We ran r²SCAN on orthorhombic Ga3CuIr4 (Fmmm, no. 69) and found that its electronic DOS in a window of about ±0.4 eV centered on the Fermi energy is 0.339 states/eV per atom.

We ran DFT-LDA on the point defect Hg_In (next to 2 N) in orthorhombic In5NAs4 (Imm2, no. 44) (1 in 15) and found that its electronic DOS in a window of about ±0.4 eV centered on the Fermi energy is 0.262 states/eV per atom.

When PtSTe (P21/m) is calculated with GGA-PBEsol, the electronic DOS in a window of about ±0.4 eV centered on the Fermi energy is 0.338 states/eV per atom.

When NiAs-type ScTe is calculated with HSE12s, the electronic DOS in a window of about ±0.4 eV centered on the Fermi energy is 0.540 states/eV per atom.

We ran GGA-PBEsol on the point defect P_Te in cubic Zr7Te (Fm-3m, no. 225) (1 in 4) and found that its electronic DOS in a window of about ±0.4 eV centered on the Fermi energy is 1.146 states/eV per atom.

We ran GGA-PBEsol on Ir substituting for Rh (14-fold site) in Rh3Ga4 (R-3m) (1 in 12) and found that its electronic DOS in a window of about ±0.4 eV centered on the Fermi energy is 0.438 states/eV per atom.

We ran HSE on tetragonal In2GeSTe2 (I4mm, no. 107) and found that its electronic DOS in a window of about ±0.4 eV centered on the Fermi energy is 0.361 states/eV per atom.

We ran MS-B86bl on hexagonal Sc2CS (P63/mmc, no. 194) and found that its electronic DOS in a window of about ±0.4 eV centered on the Fermi energy is 0.056 states/eV per atom.

When the point defect Mn_W (site 1 of 3) in monoclinic W2N3 (Cm, no. 8) (1 in 12) is calculated with HSE12s, the electronic DOS in a window of about ±0.4 eV centered on the Fermi energy is 0.145 states/eV per atom.

We ran r²SCAN+D3(BJ) on the point defect Fe_Te in trigonal Pt3TeSSe4 (P3m1, no. 156) (1 in 4) and found that its electronic DOS in a window of about ±0.4 eV centered on the Fermi energy is 0.238 states/eV per atom, its spin polarisation of the electronic states near the Fermi level is 10.89 %, its net spin magnetisation per cell is 4.29 Bohr magnetons and its highest spin magnetic moment among all atomic sites is 3.538 Bohr magnetons.

When rhombohedral HfBaAs2 (R-3m, no. 166) is calculated with HSE, the electronic DOS in a window of about ±0.4 eV centered on the Fermi energy is 0.107 states/eV per atom.

We ran GFN1-xTB (tight binding) on the point defect C_Si× (next to 1 C) in monoclinic ordered Sn0.5Si2Ge1.5C (Cm, no. 8) (30-atom cell) and found that its electronic DOS in a window of about ±0.4 eV centered on the Fermi energy is 0.182 states/eV per atom.

We ran r²SCAN on Sc2Fe3Al (P63/mmc) and found that its electronic DOS in a window of about ±0.4 eV centered on the Fermi energy is 0.844 states/eV per atom, its spin polarisation of the electronic states near the Fermi level is -37.42 % and its highest spin magnetic moment among all atomic sites is 2.373 Bohr magnetons.

We ran MS1 on the point defect V_K× (site 1 of 2) in trigonal Nb2TiK3O9 (P-3m1, no. 164) (30-atom cell) and found that its electronic DOS in a window of about ±0.4 eV centered on the Fermi energy is 0.451 states/eV per atom.

We ran SOGGA on monoclinic SnIn3Ag10Sb2 (Pm, no. 6) and found that its electronic DOS in a window of about ±0.4 eV centered on the Fermi energy is 0.331 states/eV per atom.

We ran GAM on the point defect Ti_Ta (14-fold site) in trigonal Mo4W2Ta3 (P-3m1, no. 164) (1 in 12) and found that its electronic DOS in a window of about ±0.4 eV centered on the Fermi energy is 0.602 states/eV per atom.